First-principles data

With r2SCAN+rVV10, we obtain for a full inhibitor layer of CF3COOH (bound by CF3COOH + OH* → C2O2F3* + H2O) on amorphous HfO2 with 6.7 OH per nm² (1.19 nm² cell, 4.2 molecules per nm²) (remark: this method missed its lab check on layers' densities and losses; one patch of a glass that a learned potential made) a mean energy of reaction per molecule of -0.69 eV and an energy change on re-adsorption of the most loosely bound inhibitor molecule of -0.21 eV. Calculations on the reaction Ru(EtCp)2 → Ru(EtCp)* + EtCp* (Ru(EtCp)2 = bis(ethylcyclopentadienyl)ruthenium) at a full inhibitor layer of trichloro(propyl)silane (bound by Si(nPr)Cl3 → SiC3H7Cl2* + Cl*; 2.0 per nm²) on pristine Cu(111) (1.48 nm² cell) with r2SCAN+rVV10 (remark: not checked against measurements; a surface atom is drawn up, over an unknown barrier; from a constrained structure, not a true saddle; the inhibitors move aside, over an unknown barrier) yield a transition-state level, with the zero of energy at the separated reactants of 2.02 eV, an activation barrier from the adsorbed state of 2.87 eV and a shift of the transition-state energy by the inhibitor, inhibited less uninhibited surface, each at its best site of 2.15 eV. With r2SCAN with semicore states, we obtain for a Ga atom (bonded to 4 O at 1.83 to 1.96 Å) (the higher in coupling of 2 such) in a-InGaO (In:Ga = 1:2) (defect-free, quenched sample 2) (remark: such values missed their lab check; a learned potential made the glass) a quadrupole interaction constant C_Q of the ⁷¹Ga nucleus of 32.4 MHz. With LAK on r2SCAN geometries, we obtain for an O atom (bonded to 2 Ga and 1 Zn; 2.49 Å from the defect) at an O vacancy holding two H (charge 0; as two H on metals; the missing O was bonded to 2 In, 1 Ga and 1 Zn; nearest metals Zn at 1.9 Å, Ga at 2.1 Å, In at 2.5 Å, In at 3.1 Å and In at 3.6 Å) in In-Ga-Zn oxide (amorphous, 3:2:1 metal atomic ratio) (remark: such values missed their lab check; a learned potential made the glass) a ¹⁷O quadrupole coupling constant (C_Q) of 3.62 MHz. With LAK on r2SCAN geometries, we obtain for an O atom (neighbours Zn at 2.05 Å (which has 4 O), Ga at 2.08 Å (4 O), In at 2.16 Å (6 O), In at 2.19 Å (6 O); 3.81 Å from the defect) at interstitial H (charge -1; as H on metal; nearest metals Ga at 1.8 Å, In at 2.1 Å, Zn at 2.6 Å, Zn at 2.7 Å and In at 3.0 Å) in In-Ga-Zn oxide (amorphous, 2:1:1 metal atomic ratio) (remark: such values missed their lab check; a learned potential made the glass; usually not the lowest form at this charge) a ¹⁷O quadrupole coupling constant (C_Q) of 1.31 MHz and an electric field gradient asymmetry parameter of 0.26. With HSE06 ΔSCF on r2SCAN geometries, we obtain for a Pt<sub>i</sub> center in wurtzite GaN (P6<sub>3</sub>mc) (charge +2, atom: Ga with 3 N at 1.86 to 2.08 Å and 1 Pt at 2.32 Å, 2.3 Å from the defect) (remark: such values missed their lab check, which had only other elements) a ΔE<sub>B</sub>(Ga 2p) relative to the perfect crystal of 1.50 eV. Calculations on Co6 cluster adsorbed on the bare theta-TaN(0001) surface with Ta termination (lowest form found, unreacted with the surface) with RPBE (remark: the same calculation in r2SCAN+rVV10 missed its lab check) yield an island binding energy per atom with respect to well-separated adatoms (> 0 if bound) of 0.01 eV, an energy cost of splitting off one atom as an isolated adatom of 0.22 eV, a formation energy per atom with respect to bulk metal of -0.08 eV, an average energy per atom needed to remove all atoms of the cluster from the surface to vacuum as free atoms of 4.44 eV, a binding energy relative to separate adsorbed clusters of 4 and 2 atoms (positive if bound) of 0.36 eV and a binding energy relative to separate adsorbed clusters of 3 and 3 atoms (positive if bound) of 0.28 eV. With r2SCAN+rVV10, we obtain for an unsupported 6-cation-layer ZrO<sub>2</sub> (001) slab cleaved from the tetragonal P42/nmc phase (indexed on a 3.6 × 3.6 × 5.2 Å cell, with 4 H2O taken up on each face per 26 Å² cell) (remark: not checked against measurements; it may have no barrier to the lower form; only metastable) a cation sublattice layer spacing L1–L2 (L1 at the surface, both faces averaged) of 2.595 Å, a cation sublattice layer spacing L2–L3 (L1 at the surface, both faces averaged) of 2.600 Å and a cation sublattice layer spacing L3–L4 (L1 at the surface, both faces averaged) of 2.600 Å. Calculations on interstitial O at the coincidence interface of C54 TiSi2(001) with Ta-terminated WC-type TaN(0001) (one solute atom per 1.38 nm², matched at 7:19 surface cells, rotated by 4.2°, TaN strained by -1.2% and -1.8%, with a the shortest axis and c the longest) with PBEsol (remark: not checked against measurements; an idealized interface, with no sites tried inside the TaN) yield an energy of the solute at its most stable segregation site minus that at an interstitial site in bulk TiSi<sub>2</sub> of -2.18 eV. Calculations on H⁺ fragment ion production via e⁻ + SeHF → SeF + H⁺ + 2e⁻ in the gas phase with CCSD(T)//ωB97X-D3(BJ) (remark: not checked against measurements) yield a minimum energy thermochemically required for the reaction at 0 K of 16.67 eV. Calculations on Ge–Ge bond scission by OH⁻ in water for the germanium model cluster GeH(GeH<sub>3</sub>)<sub>2</sub>–GeH<sub>3</sub> (3 further explicit waters, etchant at 1 mol/L, direct path with no adduct) with ωB97M-V/C-PCM//B3LYP-D4 (remark: this method missed its lab check) yield a free energy of the pre-reaction complex with respect to the isolated reactants at 25 °C of 44.9 kJ mol⁻¹, a G(intermediate) − G(separated reactants) at 25 °C (bond broken, new group on the center) of 84.1 kJ mol⁻¹, a TS2 free energy referenced to the free reactants (H-transfer step, T = 25 °C) of 106.5 kJ mol⁻¹ and a ΔG<sub>PC</sub> relative to isolated reactants (T = 25 °C) of 44.5 kJ mol⁻¹. With r2SCAN-D4/SMD//B3LYP-D4, we obtain for Si-Si scission by HF(aq) (Si model cluster: Si(SiH<sub>3</sub>)F<sub>2</sub>-SiH<sub>3</sub>) (1 further explicit water, etchant at 1 mol/L, direct path with no adduct) (remark: this method missed its lab check) a free energy of the pre-reaction complex with respect to the isolated reactants at 25 °C of 19.8 kJ mol⁻¹, a free energy of activation (ΔG‡) measured from the separate reactants for Si-Si bond rupture accompanied by Si-F bond formation and 2 hydrogen transfers at 25 °C of 106.3 kJ mol⁻¹ and a ΔG<sub>PC</sub> relative to isolated reactants (T = 25 °C) of -97.5 kJ mol⁻¹. Calculations on gaseous TaCl4(OtBu)⁺ (doublet, cation of: (tert-butoxo)tetrachlorotantalum) with ωB97X-D3(BJ) yield a highest Hirshfeld atomic spin density on any Cl atom of 0.50 and a sum of Hirshfeld atomic spin populations over the tert-butoxido ligand of 0.00. Calculations on the reaction SiClI* → SiCl* + I* on Si-terminated NbSi2(10-12) with harmonic transition-state theory on r2SCAN+rVV10//rev-vdW-DF2 (remark: the same calculation in rev-vdW-DF2 missed its lab check on barriers; the saddle has no imaginary mode on a rigid slab; the surface itself rearranges) yield a log10 k<sub>fwd</sub> (s⁻¹) at 200 °C of 13.0, a log10 k<sub>fwd</sub> (s⁻¹) at 300 °C of 13.1, a log10 k<sub>fwd</sub> (s⁻¹) at 400 °C of 13.1 and a log10 of the reverse reaction rate per site in s⁻¹ at unit coverages and 300 °C of 3.8. Calculations on a 5-atom Bi cluster on Ru(0001) (lowest form found, unreacted with the surface) with r2SCAN+rVV10 (remark: this method missed its lab check) yield an island binding energy per atom with respect to well-separated adatoms (> 0 if bound) of 0.02 eV, an average energy per atom needed to remove all atoms of the cluster from the surface to vacuum as free atoms of 4.32 eV and a binding energy relative to separate adsorbed clusters of 3 and 2 atoms (positive if bound) of -0.16 eV. Calculations on the reaction [C2H5S]* + HfCl4 → Cl* + [C2H5S]HfCl3 at a full inhibitor layer of diethyl disulfide (bound by Et2S2 → 2 C2H5S*; 2.7 per nm²) on pristine W(110) (1.48 nm² cell, gas at 10 Pa) with transition-state theory on optB88-vdW//r2SCAN+rVV10 (remark: not checked against measurements; with estimated vibrations) yield an E<sub>a</sub> for desorption of the gaseous product (Arrhenius, 250 °C) of 1.19 eV and a 250 °C desorption rate constant of the gaseous product, as log10(k/s⁻¹) of 8.2.